Computed values

When an In atom (with a share of the trapped electrons; neighbours O at 2.10, 2.21, 2.34 and 2.41 Å; nearest metal In at 2.98 Å; 2.09 Å from the defect) at an O vacancy holding one H (charge -1; as H on metal; the missing O was bonded to 2 Ga and 1 Zn; nearest metals In at 2.0 Å, In at 2.1 Å, In at 2.4 Å, Ga at 2.8 Å and Ga at 3.5 Å) in amorphous InGaZnO4 is calculated with r2SCAN meta-GGA (remark: not checked against measurements; a learned potential made the glass; it may ionize in a larger cell; metals trap two of the electrons, and in HSE06 such forms are almost never as stable as charge +1; without the cell's charged background, about 0.2 eV higher per unit of positive charge; with the core hole its sign may differ), the initial-state In 1s binding-energy shift (relative to its element's mean in the defect-free film) is -0.09 eV and the initial-state In 1s binding-energy shift (relative to the same atom without the defect) is -0.17 eV.